DFT results

cubic Cs$_{3}$OI (Pm$\bar{3}$m)
functional: r2SCAN
lowest optical phonon at the zone centre (negative if imaginary): -59.78 cm⁻¹

tetragonal BeHg$_{2}$Zn$_{2}$Se$_{5}$ (I$\bar{4}$m2), +2.4% uniaxial strain along [100], other dimensions held
functional: PET-OMAD-S+D3(BJ) (machine-learned potential)
lowest optical phonon at the zone centre (negative if imaginary): 26.30 cm⁻¹